First-principles data

[r²SCAN] orthorhombic YLuTa2N4O2 (Fmm2), lattice fixed to that of LaLuTa2N4O2: onset energy of strong light absorption (abs. coeff. 10/μm) = 2.105 eV, R at 589 nm = 32.15 %, refractive index at 589 nm = 3.553, imaginary part of the refractive index at 589 nm = 0.468, refractive index at 193 nm = 2.063, imaginary part of the refractive index at 193 nm = 1.508